First-principles data

When orthorhombic ZrRh3In2 (Cmmm, No. 65) is calculated with r2SCAN, the Im ε_inter at ħω = 0.5 eV is 53, the Im ε_inter at ħω = 0.75 eV is 34, the Im ε_inter at ħω = 1 eV is 21, the Im ε_inter at ħω = 1.25 eV is 19, the Im ε_inter at ħω = 1.5 eV is 17 and the Im ε_inter at ħω = 2 eV is 17.
We ran r2SCAN on hexagonal AlRhO2 (P6_3/mmc, No. 194) and found that its electric field gradient (EFG) Vzz at aluminum nuclei is 0.65 ×10²¹ V/m², its Al-site field-gradient asymmetry parameter is 0.00, its unsigned quadrupole coupling constant (QCC) of Al is 2.30 MHz, its highest NQR transition frequency for Al is 0.690 MHz, its electric field gradient (EFG) Vzz at rhodium nuclei is -8.80 ×10²¹ V/m² and its Rh-site field-gradient asymmetry parameter is 0.00.
We ran r2SCAN+U shifted to the HSE06 gap on orthorhombic Cs2CoO3 (Cmce, No. 64) and found that its long-wavelength refractive index is 1.93, its clamped-ion dielectric permittivity ε(∞) is 3.72, its n at 589 nm is 2.04, its optical anisotropy Δn in the long-wavelength limit is 0.021, its birefringence Δn at 589 nm is 0.022 and its V-number is 9.2.
We ran r2SCAN+rVV10 on monoclinic NaLa2AgSe4 (P2/m, No. 10) and found that its electron effective mass for density of states calculations is 1.2 m0, its Nc at 300 K is 3.5e+19 cm^-3, its E_CB2 − E_CB1 is 0.02 eV, its mh is 0.64 m0, its hole density-of-states effective mass is 2.3 m0 and its Nv at 300 K is 8.9e+19 cm^-3.
When orthorhombic CsNa2BO3 (Pmmn, No. 59) is calculated with r2SCAN, the C44 is 25.3 GPa, the C55 is 20.1 GPa and the C66 is 10.8 GPa.
We ran r2SCAN on rhombohedral Pd3Ga2 (R-3m, No. 166) and found that its maximum ρλ over the transport axes is 24.2 ×10⁻¹⁶ Ω m².
We ran r2SCAN on monoclinic Ag2ZnGa3 (C2/m, No. 12) and found that its C46 is -9.3 GPa.
When FeInO3 (R-3) is calculated with r2SCAN+U, the separation of the two highest valence bands in the VBM spin channel is 0.00 eV.